{"compound": "rock salt HfC", "system": "(110) biaxial strain, ε = +1.5%", "method": "MACE-MPA-0 (machine-learned potential)", "remark": "without LO-TO splitting", "top zone-centre optical mode [cm⁻¹]": 372}
{"compound": "Y₂ScInN₄", "space_group": "P2/m", "system": "(001) biaxial strain, ε = -2.4%", "method": "GGA-PBEsol", "remark": "doubtful", "relative permittivity εr (electronic contribution, averaged over directions)": 10.40, "isotropically averaged refractive index n(λ → ∞)": 3.225}